At the DFT-HSE06 level, InAs(100) (F-43m) with a ZnSnSb2(100) (I-42d) overlayer, coincidence cell 3 (remark: not checked against measurements) shows a band offset VBM(ZnSnSb2) − VBM(InAs) of 0.66 eV and a band offset CBM(ZnSnSb2) − CBM(InAs) of 0.74 eV.
According to r2SCAN+rVV10 with HSE06 band edges, I-42d CuAlTe2(001) on C2/c Li3TaO4(001) has a band offset VBM(CuAlTe2) − VBM(Li3TaO4) of 1.59 eV and a band offset CBM(CuAlTe2) − CBM(Li3TaO4) of -2.46 eV.